Calculated properties

* SrNi2Ge2 in I4/mmm: hybrid DFT (HSE06) electronic DOS in a window of about ±0.4 eV centered on the Fermi energy 0.449 states/eV per atom
* Cu2HgSiO4 in Pmn21: DFT (r2SCAN) lattice parameter along the a axis 6.488 Å, unit-cell parameter b 5.174 Å, c 5.720 Å, ρ_calc 7.261 g/cm^3, mean NN distance 1.805 Å, minimum distance from Cu to its nearest neighbors 1.965 Å
* Pb2HgS3 in I4/mmm: SCAN electronic DOS in a window of about ±0.2 eV centered on the Fermi energy 0.088 states/eV per atom
* β-oxygen (O): DFT (r2SCAN) calculated bandgap 2.3 eV
* Lu4ScGa5 in P4/mmm: MS-B86bl (remark: doubtful: it includes the strain energy of another functional's geometry) ΔH_f -0.6 eV/atom
* Sr2AuCuP2 in P-6m2, on the lattice of Sr2NiCuP2: LAK electronic DOS in a window of about ±0.2 eV centered on the Fermi energy 0.233 states/eV per atom
* TiMnO4 in P21/c: BEEF-vdW (remark: doubtful: it includes the strain energy of another functional's geometry) ΔH_f -2.4 eV/atom
* Fe7Cr6 in R-3m: DFT (r2SCAN) (remark: doubtful) atomic volume 13 Å3/atom